DFT (PBEsol) predicts that Al₂B₄As₃PSb₂ (Cm) has a Vickers hardness HV from an empirical formula of 10.46 GPa, a longitudinal sound speed in the polycrystalline material of 6.394 km/s, a shear sound speed (polycrystalline) of 3.852 km/s and a Debye characteristic temperature from elastic data of 486.8 K.

DFT (PBEsol) predicts that GaAlPSb (Cc) has a Vickers hardness HV from an empirical formula of 5.782 GPa, a longitudinal sound speed in the polycrystalline material of 5.253 km/s, a shear sound speed (polycrystalline) of 2.988 km/s and a Debye characteristic temperature from elastic data of 342.1 K.

AM05 predicts that B₄As₃P (P4̄3m) has a Vickers hardness HV from an empirical formula of 20.57 GPa, a longitudinal sound speed in the polycrystalline material of 8.316 km/s, a shear sound speed (polycrystalline) of 5.354 km/s and a Debye characteristic temperature from elastic data of 743.2 K.

DFT (PBEsol) gives GaAl3As2PSb (Cm) a Vickers hardness HV from an empirical formula of 5.761 GPa, a longitudinal sound speed in the polycrystalline material of 5.480 km/s, a shear sound speed (polycrystalline) of 3.094 km/s and a Debye characteristic temperature from elastic data of 357.2 K.

PET-OMAD-S (machine-learned potential) gives AlB₃N₄ (P4̄3m) a Vickers hardness HV from an empirical formula of 34.45 GPa, a longitudinal sound speed in the polycrystalline material of 13.29 km/s, a shear sound speed (polycrystalline) of 8.144 km/s and a Debye characteristic temperature from elastic data of 1401 K.

DFT (PBEsol) gives GaAlAsSb (Cc) a Vickers hardness HV from an empirical formula of 5.279 GPa, a longitudinal sound speed in the polycrystalline material of 4.757 km/s, a shear sound speed (polycrystalline) of 2.713 km/s and a Debye characteristic temperature from elastic data of 304.4 K.

DFT (PBEsol) predicts that AlGa₃In₂P₂As₄ (P1) has a Vickers hardness HV from an empirical formula of 5.652 GPa, a longitudinal sound speed in the polycrystalline material of 4.921 km/s, a shear sound speed (polycrystalline) of 2.768 km/s and a Debye characteristic temperature from elastic data of 320.4 K.

DFT (PBEsol) predicts that InB₄PSb₂As₂ (P1) has a Vickers hardness HV from an empirical formula of 11.81 GPa, a longitudinal sound speed in the polycrystalline material of 6.043 km/s, a shear sound speed (polycrystalline) of 3.699 km/s and a Debye characteristic temperature from elastic data of 473.6 K.

DFT (PBEsol) predicts that Al₄Si₄As₃P (Cm) has a Vickers hardness HV from an empirical formula of 6.942 GPa, a longitudinal sound speed in the polycrystalline material of 6.797 km/s, a shear sound speed (polycrystalline) of 3.881 km/s and a Debye characteristic temperature from elastic data of 461.2 K.

DFT (PBEsol) predicts that AlGaIn₂Sb₂P₂ (P1) has a Vickers hardness HV from an empirical formula of 4.751 GPa, a longitudinal sound speed in the polycrystalline material of 4.553 km/s, a shear sound speed (polycrystalline) of 2.530 km/s and a Debye characteristic temperature from elastic data of 280.7 K.

DFT (PBEsol) predicts that Al₂Ga₄AsP₅ (Cm) has a Vickers hardness HV from an empirical formula of 7.197 GPa, a longitudinal sound speed in the polycrystalline material of 6.221 km/s, a shear sound speed (polycrystalline) of 3.553 km/s and a Debye characteristic temperature from elastic data of 428.6 K.

hybrid DFT (HSE06) predicts that Al₄Si₃GeP₄ (Cm) has a Vickers hardness HV from an empirical formula of 8.169 GPa, a longitudinal sound speed in the polycrystalline material of 7.886 km/s, a shear sound speed (polycrystalline) of 4.567 km/s and a Debye characteristic temperature from elastic data of 549.3 K.

DFT (PBEsol) gives Ga₅InN₄As₂ (P1) a Vickers hardness HV from an empirical formula of 9.515 GPa, a longitudinal sound speed in the polycrystalline material of 5.803 km/s, a shear sound speed (polycrystalline) of 3.208 km/s and a Debye characteristic temperature from elastic data of 430.3 K.

DFT (PBEsol) gives AlInGa4P4Sb2 (P1) (remark: doubtful: it relaxed to a cell whose proportions differ from the given one's by over 8%) a Vickers hardness HV from an empirical formula of 5.978 GPa, a longitudinal sound speed in the polycrystalline material of 5.125 km/s, a shear sound speed (polycrystalline) of 2.922 km/s and a Debye characteristic temperature from elastic data of 337.5 K.

DFT (PBEsol) predicts that In₃AlPAsSb₂ (Cm) has a Vickers hardness HV from an empirical formula of 3.698 GPa, a longitudinal sound speed in the polycrystalline material of 4.058 km/s, a shear sound speed (polycrystalline) of 2.181 km/s and a Debye characteristic temperature from elastic data of 235.8 K.

DFT (PBEsol) predicts that Al₂Si₂AsP (Cm) has a Vickers hardness HV from an empirical formula of 7.128 GPa, a longitudinal sound speed in the polycrystalline material of 7.173 km/s, a shear sound speed (polycrystalline) of 4.090 km/s and a Debye characteristic temperature from elastic data of 489.1 K.

DFT (PBEsol) gives GaAlInP₃ (Cc) a Vickers hardness HV from an empirical formula of 6.426 GPa, a longitudinal sound speed in the polycrystalline material of 5.932 km/s, a shear sound speed (polycrystalline) of 3.320 km/s and a Debye characteristic temperature from elastic data of 393.7 K.

HISS predicts that SnCGeSi₅ (Pmm2) has a Vickers hardness HV from an empirical formula of 10.93 GPa, a longitudinal sound speed in the polycrystalline material of 7.228 km/s, a shear sound speed (polycrystalline) of 4.365 km/s and a Debye characteristic temperature from elastic data of 540.5 K.

DFT (PBEsol) predicts that InGa3P2Sb2 (C2) has a Vickers hardness HV from an empirical formula of 5.421 GPa, a longitudinal sound speed in the polycrystalline material of 4.612 km/s, a shear sound speed (polycrystalline) of 2.632 km/s and a Debye characteristic temperature from elastic data of 297.0 K.

DFT (r2SCAN) predicts that Sn7C (P-43m) has a Vickers hardness HV from an empirical formula of 3.487 GPa, a longitudinal sound speed in the polycrystalline material of 3.764 km/s, a shear sound speed (polycrystalline) of 1.981 km/s and a Debye characteristic temperature from elastic data of 212.9 K.

HISS gives Al₃GaAsP₂Sb (Amm2) a Vickers hardness HV from an empirical formula of 7.243 GPa, a longitudinal sound speed in the polycrystalline material of 6.217 km/s, a shear sound speed (polycrystalline) of 3.591 km/s and a Debye characteristic temperature from elastic data of 418.3 K.

HISS predicts that B₄AsP₃ (Cm) has a Vickers hardness HV from an empirical formula of 26.68 GPa, a longitudinal sound speed in the polycrystalline material of 10.58 km/s, a shear sound speed (polycrystalline) of 6.935 km/s and a Debye characteristic temperature from elastic data of 990.0 K.

DFT-LDA predicts that Ga₃BP₄ (Cm) has a Vickers hardness HV from an empirical formula of 9.463 GPa, a longitudinal sound speed in the polycrystalline material of 6.800 km/s, a shear sound speed (polycrystalline) of 3.940 km/s and a Debye characteristic temperature from elastic data of 499.7 K.

PET-MAD-S 1.6 (machine-learned potential) gives Al₄N₃P (P4̄3m) a Vickers hardness HV from an empirical formula of 15.27 GPa, a longitudinal sound speed in the polycrystalline material of 10.10 km/s, a shear sound speed (polycrystalline) of 5.825 km/s and a Debye characteristic temperature from elastic data of 827.4 K.

DFT (PBEsol) gives GaB₃N₄ (Cm) a Vickers hardness HV from an empirical formula of 32.28 GPa, a longitudinal sound speed in the polycrystalline material of 11.35 km/s, a shear sound speed (polycrystalline) of 6.839 km/s and a Debye characteristic temperature from elastic data of 1167 K.

DFT (r2SCAN) predicts that GaB₃P₄ (Cm) has a Vickers hardness HV from an empirical formula of 17.97 GPa, a longitudinal sound speed in the polycrystalline material of 9.279 km/s, a shear sound speed (polycrystalline) of 5.884 km/s and a Debye characteristic temperature from elastic data of 806.1 K.

DFT (PBEsol) predicts that Al₄InSbP₄ (Cm) has a Vickers hardness HV from an empirical formula of 5.833 GPa, a longitudinal sound speed in the polycrystalline material of 6.092 km/s, a shear sound speed (polycrystalline) of 3.372 km/s and a Debye characteristic temperature from elastic data of 393.9 K.

DFT (PBEsol) gives Al₃BAs₂P₂ (Fmm2) a Vickers hardness HV from an empirical formula of 8.099 GPa, a longitudinal sound speed in the polycrystalline material of 7.033 km/s, a shear sound speed (polycrystalline) of 4.024 km/s and a Debye characteristic temperature from elastic data of 498.6 K.

DFT (PBEsol) gives SnGeSi8C2 (Cm) a Vickers hardness HV from an empirical formula of 6.236 GPa, a longitudinal sound speed in the polycrystalline material of 6.436 km/s, a shear sound speed (polycrystalline) of 3.455 km/s and a Debye characteristic temperature from elastic data of 441.6 K.

GFN1-xTB (tight binding) gives Al₈P₇As (F4̄3m) a Vickers hardness HV from an empirical formula of 5.534 GPa, a longitudinal sound speed in the polycrystalline material of 6.926 km/s, a shear sound speed (polycrystalline) of 3.863 km/s and a Debye characteristic temperature from elastic data of 460.9 K.

DFT (PBEsol) gives GaB₄As₃PSb (P1) a Vickers hardness HV from an empirical formula of 14.72 GPa, a longitudinal sound speed in the polycrystalline material of 6.872 km/s, a shear sound speed (polycrystalline) of 4.297 km/s and a Debye characteristic temperature from elastic data of 566.1 K.

DFT (PBEsol) predicts that Al2B2AsP3 (Pm) has a Vickers hardness HV from an empirical formula of 10.70 GPa, a longitudinal sound speed in the polycrystalline material of 8.022 km/s, a shear sound speed (polycrystalline) of 4.754 km/s and a Debye characteristic temperature from elastic data of 620.5 K.